La1 O2 (010) surface (Amm2), film thickness 7.4 Å by HISS (remark: doubtful: it includes the strain energy of another functional's geometry) -> surface energy σ 1.2 J/m2
Al3 Ga7 (110) surface (C2/m), film thickness 7.7 Å by HSE06 hybrid DFT (remark: doubtful: it includes the strain energy of another functional's geometry) -> surface energy σ 0.6 J/m2
Br3 Cs1 Pd1 (010) surface (C2/m), film thickness 16.1 Å by mBEEF (remark: doubtful: it includes the strain energy of another functional's geometry) -> surface energy σ 0.1 J/m2
Ag1 Al3 Ge2 La3 (10-10) surface (P-62m), film thickness 18.9 Å by DFT-LDA (remark: doubtful: it includes the strain energy of another functional's geometry) -> surface energy σ 1.1 J/m2
P1 Ru1 Ti1 (10-10) surface (P-62m), film thickness 5.4 Å by HSE06 hybrid DFT (remark: doubtful: it includes the strain energy of another functional's geometry) -> surface energy σ 2.7 J/m2
double perovskite Y2CoMnO6 (010) surface, film thickness 8.3 Å by r²SCAN+rVV10 (remark: doubtful: it includes the strain energy of another functional's geometry) -> surface energy σ 1.8 J/m2
Mo3 N1 Pt2 (001) surface (P4_132), film thickness 6.8 Å by MACE-MPA-0 (machine-learned potential) -> surface energy σ 2.5 J/m2
MnNiN2 (I-42d), (110) surface, 6.0 Å film by r²SCAN+rVV10 -> surface energy σ 1.8 J/m2
Cu1 S2 Sb1 (110) surface (C2/c), film thickness 4.9 Å by DFT-LDA (remark: doubtful: it includes the strain energy of another functional's geometry) -> surface energy σ 0.3 J/m2
Hf1 Po1 (001) surface (Fm-3m), film thickness 11.9 Å by GAM -> surface energy σ -2.3 J/m2
In1 Ti8 (100) surface (I4/mmm), film thickness 13.3 Å by r2SCAN meta-GGA -> surface energy σ 2.3 J/m2
Ge3 La1 Pt1 (100) surface (I4mm), film thickness 9.0 Å by SevenNet-l3i5 (machine-learned potential) -> surface energy σ 0.6 J/m2
Cu1 In4 Pd2 (10-11) surface (R-3m), film thickness 3.6 Å by DFT (PBEsol) -> surface energy σ 0.8 J/m2
KZnP (P-6m2), (11-20) surface, 12.1 Å film by DFT-LDA (remark: doubtful: it includes the strain energy of another functional's geometry) -> surface energy σ 0.6 J/m2
Fe5 Ni1 Pd3 Pt1 (110) surface (P4mm), film thickness 5.6 Å by EAM (force field) -> surface energy σ 1.9 J/m2
Cl1 Gd1 O3 Se1 (010) surface (Pnma), film thickness 3.5 Å by HISS (remark: doubtful: it includes the strain energy of another functional's geometry) -> surface energy σ 0.5 J/m2
Ge1 La4 P2 (110) surface (Cmcm), film thickness 8.1 Å by DFT (PBEsol) -> surface energy σ 1.1 J/m2
Au2 Cu1 (010) surface (Pnma), film thickness 4.0 Å by WC (remark: doubtful: it includes the strain energy of another functional's geometry) -> surface energy σ 1.6 J/m2
Ga3Bi (P63/mmc), (10-10) surface, 11.4 Å film by PET-OMAD-S (machine-learned potential) -> surface energy σ 0.3 J/m2
Ca1 Pt2 Y1 (110) surface (Fm-3m), film thickness 7.3 Å by r2SCAN meta-GGA -> surface energy σ 1.0 J/m2
N1 Ta1 W1 (11-20) surface (P3m1), film thickness 4.6 Å by vdW-DF (remark: doubtful: it includes the strain energy of another functional's geometry) -> surface energy σ 2.3 J/m2
Ag3 F2 S1 (010) surface (Immm), film thickness 7.3 Å by r2SCAN meta-GGA -> surface energy σ 0.4 J/m2
Ru3 Si2 W1 (101) surface (P4/mmm), film thickness 11.0 Å by HSE06 hybrid DFT (remark: doubtful: it includes the strain energy of another functional's geometry) -> surface energy σ 3.0 J/m2
V4Pd (Fmmm), (010) surface, 8.5 Å film by HSE06 hybrid DFT (remark: doubtful: it includes the strain energy of another functional's geometry) -> surface energy σ 2.4 J/m2
Cr1 Hf2 N4 Ti1 (100) surface (I-4m2), film thickness 8.8 Å by HSE03 (remark: doubtful: it includes the strain energy of another functional's geometry) -> surface energy σ 1.1 J/m2
Cu2 O2 S2 Sr2 Zn1 (100) surface (I4/mmm), film thickness 7.9 Å by vdW-DF-cx -> surface energy σ 1.1 J/m2
Pt4CuGa (C2/m), (100) surface, 11.0 Å film by PET-MAD-S 1.6 (machine-learned potential) -> surface energy σ 1.7 J/m2
Mg4Sc5Ni (P4/mmm), (101) surface, 12.6 Å film by DFT (PBEsol) -> surface energy σ 1.3 J/m2
RuPt (P-6m2), (11-20) surface, 4.1 Å film by rMS-RPBEl -> surface energy σ 2.5 J/m2
NbCoNiAl (F-43m), (110) surface, 8.3 Å film by HSE06 hybrid DFT (remark: doubtful: it includes the strain energy of another functional's geometry) -> surface energy σ 2.3 J/m2
Ir5 Mo4 V1 (110) surface (P4/mmm), film thickness 3.9 Å by PET-OMAD-S (machine-learned potential) -> surface energy σ 3.1 J/m2
Ge1 Mg2 Pt1 Sr1 (100) surface (I4mm), film thickness 4.4 Å by r2SCAN meta-GGA -> surface energy σ 1.0 J/m2